* BeZn3S3Se [R3m]: r²SCAN+D3(BJ)-ATM mean electron mass 0.21 electron masses
* trigonal MgCd5S2Te4 [P3m1]: r²SCAN mean electron mass 0.13 electron masses
* trigonal Sr3As2 [P-3m1]: AM05 mean electron mass 0.43 electron masses
* orthorhombic CaTa2O6 [Imm2]: r²SCAN mean electron mass 0.67 electron masses
* orthorhombic ordered In0.25Ga0.75Sb [Pmm2]: TASK mean electron mass 0.03 electron masses
* rhombohedral LaTlSe2 [R-3m]: GGA-PBEsol mean electron mass 1.09 electron masses
* Na2LiCe3S6 [C2/m]: r²SCAN (remark: doubtful) mean electron mass 1.03 electron masses
* monoclinic Ga4AlAs3N2 [C2]: r²SCAN mean electron mass 0.10 electron masses